When a Ga atom (bonded to 4 O; to 5 O without the defect; 2.22 Å from the defect) at an O vacancy (charge +2; the missing O was bonded to 2 In and 2 Ga; nearest metals Ga at 1.7 Å, Ga at 2.2 Å, In at 2.5 Å, In at 2.9 Å and Ga at 3.1 Å) in amorphous In-Ga oxide (In:Ga = 1:5) is calculated with HSE06 on r²SCAN geometries (remark: such values missed their lab check; a learned potential made the glass; includes a lasting rearrangement of the glass), the quadrupole coupling C_Q of ⁷¹Ga is 17.2 MHz.
When a Ga atom (bonded to 5 O at 1.86 to 2.04 Å) in amorphous Ga-Zn oxide (Ga:Zn = 1:1) (defect-free, quenched sample 7) is calculated with LAK on r²SCAN geometries (remark: such values missed their lab check; a learned potential made the glass), the quadrupole coupling C_Q of ⁷¹Ga is -11.9 MHz.
When a Ga atom (bonded to 4 O; 3.17 Å from the defect) at an O vacancy (charge +2; the missing O was bonded to 1 In and 2 Ga; nearest metals Ga at 2.3 Å, Ga at 2.4 Å, In at 2.6 Å, Zn at 2.8 Å and Ga at 3.1 Å) in a-InGaZnO (In:Ga:Zn = 2:3:1) is calculated with HSE06 on r²SCAN geometries (remark: such values missed their lab check; a learned potential made the glass; includes a lasting rearrangement of the glass), the quadrupole coupling C_Q of ⁷¹Ga is 19.7 MHz.
We ran HSE06 on r²SCAN geometries on a Ga atom (bonded to 4 O; 3.43 Å from the defect) at an O vacancy holding one H (charge +1; as H on metal; the missing O was bonded to 2 In and 2 Ga; nearest metals Ga at 1.9 Å, In at 2.3 Å, Ga at 2.4 Å, In at 2.5 Å and Ga at 3.4 Å) in amorphous In-Ga oxide (In:Ga = 3:1) (remark: such values missed their lab check; a learned potential made the glass; the structure isn't a minimum in HSE06; includes a lasting rearrangement of the glass) and found that its quadrupole coupling C_Q of ⁷¹Ga is 14.5 MHz.
When a Ga atom (bonded to 4 O; 3.94 Å from the defect) (the lower in coupling of 2 such) at an O vacancy (charge +2; the missing O was bonded to 3 Ga; nearest metals Ga at 2.1 Å, Ga at 2.6 Å, Ga at 2.7 Å, Ga at 2.9 Å and Ga at 3.8 Å) in amorphous ternary oxide containing gallium and zinc in a mole ratio of 5 to 1 is calculated with HSE06 on r²SCAN geometries (remark: such values missed their lab check; a learned potential made the glass; includes a lasting rearrangement of the glass), the quadrupole coupling C_Q of ⁷¹Ga is 15.6 MHz.
We ran HSE06 on r²SCAN geometries on a Ga atom (bonded to 5 O; 2.87 Å from the defect) at interstitial H (charge -1; as H on metal; nearest metals Ga at 1.6 Å, Ga at 2.0 Å, Ga at 2.7 Å, Ga at 2.9 Å and Ga at 2.9 Å) in amorphous Ga2O3 (a-Ga2O3) (remark: such values missed their lab check; a learned potential made the glass; usually not the lowest form at this charge) and found that its quadrupole coupling C_Q of ⁷¹Ga is 17.2 MHz.
We ran HSE06 on r²SCAN geometries on a Ga atom (bonded to 4 O; 3.92 Å from the defect) at an O vacancy with one H 2.5 Å away (charge +1; as H on metal; the missing O was bonded to 3 Ga; the metals nearest to the vacant site are Ga at 1.8 Å, Ga at 2.2 Å, Ga at 2.3 Å, Zn at 2.8 Å and Ga at 3.1 Å) in amorphous In-Ga-Zn oxide (In:Ga:Zn = 1:4:1) (remark: such values missed their lab check; a learned potential made the glass) and found that its quadrupole coupling C_Q of ⁷¹Ga is -15.4 MHz.
When a Ga atom (bonded to 4 O; 2.98 Å from the defect) at interstitial H (charge -1; as H on metal; nearest metals Ga at 1.5 Å, Ga at 2.6 Å, Ga at 2.9 Å, In at 2.9 Å and Ga at 3.0 Å) in amorphous ternary oxide containing indium and gallium in a mole ratio of 1 to 1 is calculated with LAK on r²SCAN geometries (remark: such values missed their lab check; a learned potential made the glass; usually not the lowest form at this charge; includes a lasting rearrangement of the glass), the quadrupole coupling C_Q of ⁷¹Ga is -12.8 MHz.
When a Ga atom (bonded to 4 O at 1.78 to 1.87 Å) in a-InGaZnO (In:Ga:Zn = 1:2:1) (defect-free, melt-quenched sample 6) is calculated with LAK on r²SCAN geometries (remark: such values missed their lab check; a learned potential made the glass), the quadrupole coupling C_Q of ⁷¹Ga is 31.7 MHz.
When a Ga atom (bonded to 4 O; 3.05 Å from the defect) at an O vacancy holding two H (charge 0; as two H on metals; the missing O was bonded to 2 Ga and 1 Zn; nearest metals Ga at 1.7 Å, Zn at 1.8 Å, Ga at 2.1 Å, Ga at 3.0 Å and Ga at 3.3 Å) in amorphous ternary oxide containing gallium and zinc in a mole ratio of 2 to 1 is calculated with LAK on r²SCAN geometries (remark: such values missed their lab check; a learned potential made the glass), the quadrupole coupling C_Q of ⁷¹Ga is -21.3 MHz.
We ran HSE06 on r²SCAN geometries on a Ga atom (bonded to 4 O; 3.51 Å from the defect) at an O vacancy holding one H (charge +1; as H on metal; the missing O was bonded to 1 In, 2 Ga and 1 Zn; nearest metals Ga at 1.9 Å, In at 2.4 Å, Zn at 2.5 Å, Ga at 2.6 Å and Ga at 3.5 Å) in a-InGaZnO (In:Ga:Zn = 3:2:1) (remark: such values missed their lab check; a learned potential made the glass) and found that its quadrupole coupling C_Q of ⁷¹Ga is 4.3 MHz.
When a Ga atom (bonded to 4 O; 3.58 Å from the defect) at an O vacancy holding two H (charge 0; as two H on metals; the missing O was bonded to 1 Ga and 3 Zn; nearest metals Zn at 1.9 Å, Zn at 2.0 Å, Zn at 2.5 Å, Ga at 3.2 Å and Zn at 3.3 Å) in a-InGaZnO (In:Ga:Zn = 2:1:3) is calculated with r2SCAN (remark: such values missed their lab check; a learned potential made the glass), the quadrupole coupling C_Q of ⁷¹Ga is 14.3 MHz and the field-gradient asymmetry η is 0.35.